Computed values

La6Gd2O11 (space group Pm) / DFT (r2SCAN) / bulk modulus B$_0$: 108 GPa
trigonal ZrNb$_3$Fe$_8$ (space group P$\bar{3}$m1) / DFT (r2SCAN) / calculated density: 8.07 g/cm^3 / E$_{hull}$ (compound itself excluded from the hull): 18 meV atom⁻¹ / atomisation energy per atom: 5.25 eV atom⁻¹ / density of states at the Fermi level: 0.87 per eV per atom
monoclinic CuAuTa$_2$Se$_5$ (space group P2$_1$/m) / r2SCAN+rVV10 / atomic volume: 21.6 A^3/atom
PtTi2Te4 (space group P21/m) / r2SCAN+rVV10 / formation enthalpy: -0.70 eV atom⁻¹
trigonal Nd$_2$NiHfAs$_2$F$_4$ (space group P3m1) / hybrid DFT (HSE06) / atomic volume: 16.0 A^3/atom
Cr6Ga2GeCN2 (space group R-3m) / DFT (r2SCAN) (remark: the magnetic order is undecided) / max. atomic moment: 3.22 μ_B / magnetic polarization J: 0.00 T / absolute spin polarisation at the Fermi level: 0.00 % / energy gain of the FM state over the most stable alternative spin configuration: -172 meV per magnetic atom
hexagonal Sc$_3$Ir$_3$SiP$_2$ (space group P$\bar{6}$2m) / revTPSS / calculated density: 9.86 g/cm^3 / density of states at the Fermi level: 0.39 per eV per atom
cubic Ti$_3$Mn (space group Fm$\bar{3}$m) / DFT (r2SCAN) / calculated density: 4.99 g/cm^3 / E$_{hull}$ (compound itself excluded from the hull): -2 meV atom⁻¹ / atomisation energy per atom: 4.38 eV atom⁻¹ / density of states at the Fermi level: 0.93 per eV per atom
ZrTi2Ni3As (space group P4/nmm) / DFT (r2SCAN) (remark: the magnetic order is undecided) / total magnetic moment per atom: 0.12 μB/atom
tetragonal Ti$_2$CuSn (space group I4/mmm) / DFT (r2SCAN) / calculated density: 6.94 g/cm^3 / E$_{hull}$ (compound itself excluded from the hull): 62 meV atom⁻¹ / atomisation energy per atom: 4.39 eV atom⁻¹ / density of states at the Fermi level: 0.51 per eV per atom
monoclinic Cs$_5$AgS$_2$ (space group P2$_1$/c) / DFT (r2SCAN) / shear modulus: 5 GPa / modulus of elasticity: 12 GPa
triclinic Cs$_{10}$CrAs$_{14}$O$_4$I$_2$ (space group P1) / hybrid DFT (HSE06) / calculated direct band gap: 1.35 eV / calculated fundamental gap including spin–orbit effects: 1.34 eV
Nb2Te5 (space group P-3m1) / r2SCAN+rVV10 / atomic volume: 28.9 A^3/atom
monoclinic Al$_4$As$_2$Se$_3$ (space group C2) / r2SCAN+rVV10 / calculated density: 3.82 g/cm^3 / E$_{hull}$ (compound itself excluded from the hull): 8 meV atom⁻¹ / atomisation energy per atom: 4.06 eV atom⁻¹
NbPO5 (space group P42/m) / DFT (r2SCAN) / calculated bandgap: 1.97 eV
NaSr3Nb6W3Te3O36 (space group P1) / DFT (r2SCAN) / max. atomic moment: 0.19 μ_B / magnetic polarization J: 0.02 T / absolute spin polarisation at the Fermi level: 49 %
monoclinic V$_3$BC$_2$ (space group C2) / DFT (r2SCAN) / formation enthalpy: -0.68 eV atom⁻¹
monoclinic MgBe$_2$H$_6$ (space group C2/c) / r2SCANh (remark: the crystal is unstable) / decomposition energy per H$_2$ released: 0.21 eV per molecule
monoclinic GaMoSbSe$_5$ (space group P2$_1$/c) / r2SCAN+rVV10 / formation enthalpy: -0.56 eV atom⁻¹
2H-BaNiO3 (space group P63/mmc) / derived from r2SCAN and from the RPA on formation and cohesion (on r2SCAN's orbitals) / discrepancy in energy of formation between the random-phase approximation and the exchange-correlation functional: 0.07 eV atom⁻¹
monoclinic Mn$_3$ZrS$_5$ (space group C2/m) / r2SCAN+rVV10 / formation enthalpy: -1.32 eV atom⁻¹
orthorhombic Sr$_3$Ca$_5$Mn$_8$O$_{24}$ (space group Pmc2$_1$) / r2SCAN+U / shear modulus: 115 GPa / modulus of elasticity: 287 GPa
Li2CuVO4 (space group Pc), element: Li / r2SCAN+U / mean binding energy E$_b$ of the Li atoms: 3.83 eV / average open-circuit voltage (OCV) for full lithium removal: 3.83 V / volume change upon lithium uptake relative to the lithium-free structure: 7.5 % / energy above competing phases after complete Li removal: 130 meV atom⁻¹ / theoretical specific energy as a cathode material for lithium batteries: 1068 Wh/kg
orthorhombic Ni$_2$HfO$_4$ (space group Cmcm) / r2SCAN+U / calculated bandgap: 2.97 eV